Calculated properties

* near-interface V_Ga for SiO₂ on polar-face GaN, 6.0 Å into the GaN from interface 1, the Ga face, (0001), of GaN against SiO2, at a site bonded to 4 N: HSE (remark: one site in one model; this method missed its lab check) isotropic 14N hyperfine parameter at the most spin-polarized atom in charge state -1 19.1 MHz
* regular Si–O bond in the interfacial region of Si₄O₅N₂ on Si(001), 1.4 Å into the amorphous Si4O5N2 from interface 1, total charge 0, reaction: among the atoms of Si-O + H2, a step that breaks H-H and forms Si-H and O-H: r2SCAN+rVV10 (remark: one path at one site in one model; the products have a lower arrangement; not checked against measurements) final-state energy on the reaction path, measured from the unreacted neutral site and isolated H₂ 1.50 eV
* anatase (TiO₂), complex formed by N substituting for O and N substituting for O, charge -1, spin 1/2, about C1 symmetry, nucleus: O with 3 Ti at 1.92 to 2.00 Å, 2.75 Å from the atom with the most spin: HSE (remark: this charge is never the stable one) p-projected spin magnetization within the atom's PAW sphere 0.029 electrons
* macedonite (PbTiO₃), Mn at an interstitial site: r2SCAN with HSE06 band edges (remark: a lower state may be missing; less sure for a partly filled d or f shell; the host's gap is unsure) (3+/2+) charge transition level above the VBM 1.71 eV, (3+/2+) charge transition level below the CBM 1.35 eV, (2+/+) charge transition level above the VBM 2.95 eV, (2+/+) charge transition level below the CBM 0.10 eV
* InGaZnO₄ (amorphous, low density, 5.53 g/cm³), O atom (bonded to 1 In, 1 Ga and 2 Zn; 3.28 Å from the defect) at an O vacancy with one H 2.7 Å away (charge -1; as H on metal; the missing O was bonded to 2 In and 1 Zn; the metals nearest to the vacant site are Zn at 1.7 Å, In at 1.7 Å, In at 2.3 Å, Zn at 3.2 Å and In at 3.3 Å): HSE06 on r2SCAN geometries (remark: such values missed their lab check; a learned potential made the glass; metals trap two of the electrons, and in HSE06 such forms are almost never as stable as charge +1) oxygen-17 quadrupolar coupling C_Q 2.45 MHz
* gallium zinc oxide (amorphous, 1 Ga per 5 Zn), O atom (of those within 4 Å) whose 1s level changes most at interstitial H (charge -1): LAK on r2SCAN geometries (remark: such values missed their lab check; a learned potential made the glass; some sites include a lasting rearrangement of the glass; most sites probably have a lower form) unsigned ¹⁷O QCC (C_Q), avg. of 27 sites 3.03 MHz, minimum magnitude of the ¹⁷O quadrupolar coupling constant C_Q over 27 sites 1.12 MHz, ¹⁷O C_Q magnitude (max of 27 sites) 5.29 MHz, 1σ variation over 27 sites in the unsigned ¹⁷O NMR quadrupolar coupling C_Q 1.12 MHz, mean magnitude of the ¹⁷O quadrupolar coupling constant C_Q over the 7 sites coordinated by 1 Ga and 3 Zn 2.56 MHz, mean abs(C_Q) of ¹⁷O over 6 sites coordinated by 3 Zn 3.80 MHz
* reaction Al(C2H5)2(MeCp)* → Al(C2H5)2* + (MeCp)* on Al-terminated D023-ZrAl3(110): rev-vdW-DF2 (remark: a reactant or product has no intact minimum) aluminum-carbon distance in the activated complex (bond being broken) 2.56 Å, absolute value of the transition-state imaginary frequency, frozen slab 73 cm^-1, net Bader charge on the adsorbate in the activated complex -0.71 e, ZPE correction to the forward barrier 0.00 eV
* amorphous HfO2 with 6.7 OH per nm², those unreacted O-H bonds that were held in place (3 per cell) around the step O-H* + MoO2Cl2 → O-MoO2Cl* + HCl, 1.2 nm² cell: finite-field PBEsol (remark: not checked against measurements; one small patch, and a learned potential made the glass; each bond is taken as a local mode) integrated molar absorption coefficient summed over their IR stretching bands (before the step, field normal to the surface) 294 km/mol
* Nb–N bond scission by HF(aq) in the NbO(OH)₂-NHNbO(OH)₂ cluster model of an oxidized Nb nitride surface, 3 further explicit waters, etchant at 1 mol/L, a path on which the metal first binds the new group: B3LYP-D4/C-PCM (remark: this method missed its lab check; the metal has fewer neighbors than in many solids, so may react far more easily than its film; the metal may hold too few waters; ωB97M-V's barriers on metals are below measured ones; forms with a further bridge, which can be much lower, were left out) ΔG at 25 °C from the lower to the upper of the two points defining the ωB97M-V barrier 26.0 kJ mol⁻¹
* product complex of the gas-phase reaction Hf(CH3O)(MeCp)2(CH3) + Si(NH2)4 → Hf(CH3O)(MeCp)(CH3)(NH2) + Si(NH2)3(cyclo[C(CH3)CHCHCHCH]), singlet; second reactant: a molecular model of an amino group; surface modeled: silicon nitride: r2SCAN-D4//ωB97X-D3(BJ) (remark: not checked against measurements) H(298 K) − ΣH(free reactants, 298 K) 54.8 kJ mol⁻¹
* InP, complex formed by Si substituting for In and O substituting for P, charge +2, Cs symmetry, local vibrational mode: the highest of 7 found about its light atoms, mainly a stretch of Si-O: r²SCAN (remark: the defect has a further local mode, which wasn't calculated) vibrational frequency in the harmonic approximation 867 cm^-1, harmonic wavenumber for a supercell of 64 lattice sites with single-k-point sampling 866 cm^-1, ω_harm (¹⁶O→¹⁸O at defect O) 836 cm^-1, harmonic LVM frequency ω with ³⁰Si instead of ²⁸Si as the defect Si atom 856 cm^-1
* the reactant complex of the gas-phase ligand exchange VOCl3 + AlI3 → VOCl2I + AlClI2, singlet: ωB97X-D3(BJ) ΔS(298 K, 1 bar) relative to separated reactants -161.4 J/(mol K), length of the extra oxygen-aluminum bond connecting the two reaction partners 1.96 Å, Mayer bond order of the additional O–Al bond between the two reactants 0.48, q_Hirshfeld (first reactant fragment) 0.23 e